Within RPBE ΔSCF on r²SCAN+rVV10 geometries, a C atom (in C3CoO3; bonded to O and Co, and to Ti of the surface; one of 2 alike) of reacted Co(CO)3(NO) (split into C3CoO3 (on Si and Ti), N (on Si and Ti) and O (on Si and Ti)) on bare (001) surface of C54-TiSi₂ (coverage 0.64 per nm²) (remark: its lab check passed, but had no case like this; the thin slab distorts; the surface is metastable, as it has a lower form; other products may be lower) is found to have a C 1s binding energy (referenced to the Fermi level, calibrated to one measured line) of 286.01 eV. A surface Al atom (bonded to 3 O, and to N of the adsorbate; 0.5 Å above the adsorbate-free surface's top heavy atom) beside the adsorbed product of the step SiH3* → SiH2* + H* (earlier: SiH3(NiPr2) dissociates at its bond to NiPr2) on clean α-Al₂O₃(0001) surface (coverage 0.73 per nm²) was studied in PBEsol ΔSCF on r²SCAN+rVV10 geometries (remark: its lab check passed, but had no case like this; its calibration, in a metal, may not carry over; the product may have lower forms), where its Al 2p3/2 binding energy (referenced to the vacuum level of the adsorbate-free surface, calibrated to one measured line) equals 78.24 eV. Within ωB97X-D3(BJ), the bimolecular gas-phase exchange TaH(CH₃)₃Cl + AlH₃ → TaH₂(CH₃)₃ + AlH₂Cl is found to have a length of the newly formed Ta–H bond in the first product of 1.77 angstrom, a first-product Mayer bond order for the newly created Ta–H bond of 0.97, a q_Hirshfeld(Ta) in product 1 of 0.64 e, a length of the newly formed Al–Cl bond in the second product of 2.10 angstrom, a Mayer bond order (MBO) of the newly formed Al–Cl bond in the second product of 1.18 and a Hirshfeld charge on Al in the second product of 0.52 e. W on C's site at the Lomer edge dislocation in cubic C in Fd-3m, #227 (Burgers vector 1/2⟨110⟩, line along ⟨110⟩, glide plane (001), core structure: 5/7 ring, one defect per 10.1 Å of line) was studied in HSE06 on r²SCAN geometries (remark: the same calculation in r2SCAN missed its lab check in Si; the crystal between the cell's cores is strongly sheared), where its binding energy to the dislocation in charge state 0 (positive = attractive) equals 7.97 eV, its binding energy to the dislocation in charge state +1 (positive = attractive) equals 8.07 eV and its binding energy to the dislocation in charge state -1 (positive = attractive) equals 9.44 eV. Within PBEsol on HSE06 geometries, the complex formed by Ca incorporated on the Hf sublattice and W incorporated on the Hf sublattice (CaHf–WHf) in monoclinic HfO₂ (charge -1, spin 1/2, about C1 symmetry, nucleus: Ca with 7 O at 2.20 to 2.41 Å, part of the defect, 3.28 Å from the atom with the most spin) (remark: the isotropic part lacks core polarization) is found to have an isotropic ⁴³Ca hyperfine coupling a of -2.51 MHz and an anisotropic ⁴³Ca hyperfine constant b (A∥ = a + 2b) of -0.30 MHz. Within rev-vdW-DF2//r²SCAN+rVV10, InMe3 adsorbed on GaN(0001), with three Cl for every four top Ga atoms (coverage 0.95 per nm², intact) (remark: not checked against measurements; partly dissociated, with a bond stretched by over 18%; the slab has an unscreened polarization field; a bond of the surface opens) is found to have an Ead (negative values indicate attraction to the surface) of -0.88 eV. Within HSE06 on r²SCAN geometries, an O atom (bonded to 2 In and 1 Ga; 2.75 Å from the defect) at an O vacancy holding one H (charge -1; as H on metal; the missing O was bonded to 1 In and 2 Ga; nearest metals In at 1.7 Å, Ga at 1.9 Å, Ga at 1.9 Å, Ga at 3.2 Å and Ga at 3.6 Å) in amorphous phase of In-Ga-Zn-O with 1:4:1 cation stoichiometry (remark: such values missed their lab check; a learned potential made the glass; metals trap two of the electrons, and in HSE06 such forms are almost never as stable as charge +1) is found to have a ¹⁷O quadrupolar coupling constant C_Q of 6.38 MHz. Within binary-encounter-Bethe (BEB) theory on G0W0 levels//ωB97X-D3(BJ), gaseous GeClBr (name: bromochlorogermylene) (remark: not checked against measurements) is found to have a total EI cross section (12 eV) of 0.598 Å², a total EI cross section (15 eV) of 2.58 Å², a total EI cross section (20 eV) of 5.56 Å², a total EI cross section (30 eV) of 9.13 Å², a total EI cross section (50 eV) of 11.4 Å² and a total EI cross section (70 eV) of 11.4 Å². An O atom (bonded to 2 Ga and 1 Zn at 1.83 to 1.96 Å) in amorphous phase of In-Ga-Zn-O with 1:2:1 cation stoichiometry (defect-free, quenched sample 8) was studied in LAK on r²SCAN geometries (remark: such values missed their lab check; a learned potential made the glass), where its ¹⁷O quadrupolar coupling constant C_Q equals 4.74 MHz. a C dangling bond (backed by three C, a C on a Si site of the top layer) with added SH near the interface of SiO2 on the polar faces of 4H-SiC (model 4) (1.1 Å into the 4H-SiC from interface 1, the Si face, (0001), of 4H-SiC against SiO2) was studied in HISS (remark: one site in one model; a metastable level in HSE06; a lower structure may be missing; the passivant also bonds to other atoms; its rebonding leaves an atom further out short of a bond; its depth differs with its charge; the same calculation in HSE06 missed its lab check), where its (+2/+1) charge transition level above the VBM of 4H-SiC equals 0.22 eV. Within rev-vdW-DF2//r²SCAN+rVV10, pyridine adsorbed on fluorinated hexagonal La2O3(0001), with 15.0 F per nm² (coverage 0.83 per nm², intact) (remark: not checked against measurements; one of several forms of this termination; the surface is metastable, as it has a lower form) is found to have an Ead (negative values indicate attraction to the surface) of -0.95 eV. Within RPBE//rev-vdW-DF2, adsorbed CH₃C(CH₂)NH₂ → adsorbed CH₃C(CH)NH₂ + adsorbed H on θ-CuAl₂(101) with Al/Cu termination is found to have an activation energy from the adsorbed reactant of 1.17 eV and a TS energy vs. gas-phase reactant of 0.94 eV. Within r²SCAN on HSE06 geometries, C on O's site next to W on Hf's site in HfZrO4 in Pc (polar orthorhombic phase, Hf and Zr in alternate (001) planes, charge +1, spin 1/2, on the O site with 2 Hf and 1 Zr at a mean 2.11 Å, about C1 symmetry, nucleus: O with 2 Hf at 2.03 to 2.17 Å and 1 Zr at 2.15 Å, 2.7 Å from the atom with the most spin) (remark: this charge is never the stable one; in a test radical the isotropic part was over 25% off the all-electron value) is found to have a ¹⁷O A_iso of -11.0 MHz and an axial component of the ¹⁷O hyperfine tensor, (A∥ − A_iso)/2 of -4.22 MHz. Within r²SCAN+rVV10, layered hexagonal (held flat) GaN with Mg on 16.7% of the cation sites and Si on 16.7% of the cation sites (clamped to the wurtzite phase's (0001) plane at -2% biaxial strain, one quasi-random Ga32Mg8Si8N48 cell) is found to have an ECN(N) of 3.1 and an average bond distance of N to its bonded neighbors of 1.812 angstrom. Within r²SCAN+rVV10, the band of the Si-O stretch of OH bonded to Si (one mode per cell) at the reacting site after the step O-SiMe3* + MgCp2 → O-Mg(C5H5)* + Si(C5H5)Me3 (earlier: SiMe3(NMe2) binds at O-H and loses NMe2 as HNMe2) on α-cristobalite SiO₂(101) surface with 4.9 single silanol groups per nm² (1.6 nm² cell) (remark: the product may have lower forms) is found to have an average bond length for the stretching mode of 1.629 angstrom and an interatomic force constant along the bond axis, from the Cartesian Hessian of 26.2 eV/Å². Within DFT (r2SCAN), an In atom (bonded to 5 O; 3.61 Å from the defect) at an O vacancy holding two H (charge +2; as one H on metal and a hydroxyl; the missing O was bonded to 1 In, 1 Ga and 1 Zn; nearest metals Zn at 1.9 Å, Ga at 1.9 Å, In at 2.3 Å, Ga at 3.3 Å and In at 3.7 Å) in amorphous phase of In-Ga-Zn-O with 3:2:1 cation stoichiometry (remark: such values missed their lab check, which had only other elements; a learned potential made the glass) is found to have a ¹¹⁵In quadrupolar coupling constant C_Q of 176 MHz and an electric-field-gradient (EFG) asymmetry η of 0.78. Within RPBE on rescaled rev-vdW-DF2 geometries, F occupying a subsurface interstitial site under ferromagnetic Co(0001) (2.1 F atoms/nm², most stable site 2.15 to 4.3 Å deep) (remark: the same calculation in rev-vdW-DF2 missed its lab check on pure metals) is found to have a ΔE_abs = E(host + F) + ½ E(H₂, gas) − E(host) − E(HF, gas) of 4.18 eV and an energy with respect to surface-adsorbed F of 4.52 eV. an additional platinum atom in the amorphous Si₂N₂O matrix (mean over cells' lowest sites) was studied in r²SCAN+rVV10 on r²SCAN geometries (remark: not checked against measurements; a learned potential made the glass; the guest binds to a flaw of the glass in some cells; charge or spin leaves the guest in some cells; inside a band), where its triple donor level (+3/+2) above Ev equals -1.41 eV. Within rev-vdW-DF2, SiBr/ZrSi₂(021) (c < a < b setting, Si-terminated) (remark: this method missed its lab check) is found to have a ΔE_form with SiH₄, HBr and H₂ gases as the energy reference of -1.78 eV. the reaction Ti(N(CH3)2)2Cl2* + SiH3* → Ti(N(CH3)2)2Cl* + SiH3Cl* on Si/Ti-terminated Ti5Si3(0001) was studied in harmonic transition-state theory on RPBE//rev-vdW-DF2 (remark: the program warned about an electronic state; the barrier may be too low, as DFT didn't follow the whole path; the barrier may be far too high, as the path may not begin at the reactant's lowest pose), where its log10 of the forward rate constant in s⁻¹ at 200 °C, per site at unit coverages equals 2.6, its log10 of the forward rate constant in s⁻¹ at 300 °C, per site at unit coverages equals 4.4, its log10 of the forward rate constant in s⁻¹ at 400 °C, per site at unit coverages equals 5.7 and its log10(k_rev/s⁻¹) at 300 °C, per site at unit coverages equals 4.2. Rh diffusion via vacancies in cubic C1 Hf1 in Fm-3m, #225 (on Hf's site, paired with a vacancy of Hf) was studied in DFT (r2SCAN) (remark: not checked against measurements), where its solute–vacancy binding energy (positive = attractive) equals 1.35 eV. Bi incorporated on the Ta sublattice (BiTa) in hexagonal N1 Ta1 in P-6m2, #187 (rich limits set by the pure elements or spontaneous vacancies, ignoring other compounds) was studied in DFT (r2SCAN) (remark: not checked against measurements), where its defect formation energy of dissolved Bi, Ta-rich chemical potentials, bulk Bi reference equals 7.45 eV and its defect formation energy of dissolved Bi, N-rich chemical potentials, bulk Bi reference equals 4.79 eV. Zr/Ni(100), single adatom at a close-packed step was studied in RPBE (remark: the same calculation in r2SCAN+rVV10 missed its lab check on barriers; the adatom is metastable, as it's lower once it enters or rearranges the surface), where its diffusion barrier for hops on the terrace above the step equals 0.591 eV, its migration barrier along the step bottom, by hopping equals 0.297 eV, its interlayer hopping barrier Ea, upper step edge → lower terrace equals 1.272 eV, its Schwoebel barrier for hopping over the step edge (descent saddle less terrace saddle) equals 0.874 eV, its interlayer diffusion barrier by the exchange (push-out) mechanism, from the upper step edge equals 0.467 eV and its Schwoebel barrier for exchange at the step edge (descent saddle less terrace saddle) equals 0.069 eV. The complex formed by a Si-on-C antisite defect and a Si-on-C antisite defect (SiC–SiC) in 4H-SiC in P6₃mc, #186 (4H polytype, charge +2, on the C site with 4 Si at 1.88 to 1.90 Å, atom: Si with 3 C at 1.84 to 1.88 Å and 1 Si at 2.34 Å, bonded to the defect's own Si) was studied in HSE06 ΔSCF on r²SCAN geometries (remark: such values missed their lab check; the frozen core may make Si's shifts 10 to 20% too large), where its silicon 2p core-electron binding energy minus its value at the same site in the defect-free lattice equals 0.80 eV and its Si 2p core-level binding energy shift relative to the average over Si sites in the perfect crystal equals 0.78 eV. the conversion of S(O)₂(OH)(OOH) and SiH(OSiH₃)₃ to H₂SO₄ and Si(OH)(OSiH₃)₃ in an aqueous medium (undissociated molecules at 1 mol/L in pure water, no explicit solvent) was studied in LC-ωPBE-D3(BJ)/SMD//B3LYP-D4 (remark: checked against only a few measurements), where its Gibbs free energy change for the reaction at 25 °C equals -469.3 kJ mol⁻¹. Within DFT (r2SCAN), Zn incorporated on the Cd sublattice (ZnCd) in cubic CdTe (charge 0, atom: Te with 1 Zn at 2.68 Å and 3 Cd at 2.85 Å, 2.7 Å from the defect) is found to have a ground-state partial charge on tellurium from Bader analysis of -0.60 e and a Te Bader charge variation ΔQ with respect to the perfect lattice of 0.01 e. The reaction PH* → P* + H* (decomposition of an adsorbed fragment; the group's H moves to a surface Si atom that is two bonds from its site) bridging the two atoms of one dimer (Si and Si) on otherwise clean Si₀.₅Ge₀.₅(001)-(2×1) coherently strained to Si (−2.0% strain) (2.36 nm² cell) was studied in transition-state theory on RPBE//r²SCAN+rVV10 (remark: r2SCAN+rVV10 missed its lab check on barriers; one random arrangement of the alloy), where its lg(k/s⁻¹) at 400 °C equals 7.3, its lg(k/s⁻¹) at 600 °C equals 8.5, its lg(k/s⁻¹) at 800 °C equals 9.4 and its lg(k/s⁻¹) at 1000 °C equals 9.9. one Se atom on free-standing monolayer 1H-WS2 with two S vacancies, one in each face and as close as they can be (where it lands) was studied in HSE06-D3(BJ) on r²SCAN+rVV10 geometries, where its computed occupied–unoccupied gap at the Brillouin-zone centre (79-atom periodic sheet) equals 1.93 eV. An ordered monolayer of the thiol C11H24OS (R-SH → RS* + ½ H2, R = 11-hydroxyundecyl) on adsorbate-free NiAl(110) was studied in r²SCAN+rVV10 on rev-vdW-DF2 geometries (remark: not checked against measurements; a small difference, which magnifies errors), where its ΔE per added molecule (3.46 → 4.33 molecules/nm², ΔE < 0 favorable) equals -2.3 eV. A C atom (in C5H12AlO; bonded to 3 H and C) of reacted AlMe2(OiPr) (split into C5H12AlO (on Ta) and H (on Ta)) on bare (110)-oriented tantalum surface (coverage 0.81 per nm²) was studied in PBEsol ΔSCF on r²SCAN+rVV10 geometries (remark: not checked against measurements; other products may be lower), where its core-level C 1s binding-energy shift (relative to C bonded to 3 H and C in gaseous AlMe2(OiPr), after adding the adsorbate-free surface's work function) equals -0.25 eV. An O atom (bonded to 1 In and 3 Zn; 3.17 Å from the defect) at an O vacancy holding one H (charge -1; as H on metal; the missing O was bonded to 4 Zn; nearest metals Zn at 1.9 Å, Zn at 1.9 Å, Zn at 2.0 Å, Zn at 2.5 Å and In at 3.0 Å) in amorphous InZnO_x (In/Zn = 1/5) was studied in DFT (r2SCAN) (remark: not checked against measurements; a learned potential made the glass; it may ionize in a larger cell; metals trap two of the electrons, and in HSE06 such forms are almost never as stable as charge +1; without the cell's charged background, about 0.2 eV higher per unit of positive charge; with the core hole its sign may differ), where its O 1s binding energy shift without final-state effects, relative to the O average in the defect-free film equals 0.26 eV and its initial-state ΔBE(O 1s) vs. the same atom without the defect equals 0.02 eV. An O atom (bonded to 3 Ga; 2.05 Å from the defect) at an O vacancy with two H 3.9 and 4.1 Å away (charge 0; as two H on metals; the missing O was bonded to 3 Ga; the metals nearest to the vacant site are Ga at 2.1 Å, Ga at 2.1 Å, Ga at 2.8 Å, Ga at 2.9 Å and Ga at 2.9 Å) in amorphous InGaO_x (In/Ga = 1/5) was studied in DFT (r2SCAN) (remark: not checked against measurements; a learned potential made the glass; includes a lasting rearrangement of the glass; with the core hole its sign may differ), where its O 1s binding energy shift without final-state effects, relative to the O average in the defect-free film equals 0.95 eV and its initial-state ΔBE(O 1s) vs. the same atom without the defect equals 0.64 eV.